Calculated properties

DD-RSH-CAM predicts that substitutional Cl on the O site (ClO) in polar orthorhombic ZrO2 (substitutional site 4a, first coordination shell 3 × Zr and 1 × O, average site-to-neighbour distance 2.23 Å) has a shortest Cl–Zr bond length, q = +1 of 2.39 angstrom, an off-centre displacement of the Cl atom at charge +1 of 0.30 angstrom, a shortest Cl–Zr bond length, q = -1 of 2.43 angstrom and an off-centre displacement of the Cl atom at charge -1 of 0.27 angstrom.